Computed values

CO2 in C2/c by PBE => theoretical smallest direct gap 6.992 eV
Sc2PbTiO6 in Pmn2_1, No. 31 by PBE => theoretical smallest direct gap 2.314 eV